First-principles data

With DFT-HSE06, we obtain for an atomically thin sheet of ordered MgCl₀.₅Br₁.₅ an electron affinity of 2.23 eV.
With HSE06@PBE, we obtain for thallium hexafluorosilicate (Fm3̄m) ((111)-plane biaxial strain: -3%, cell clamped out of plane) a calculated smallest direct gap of 5.890 eV.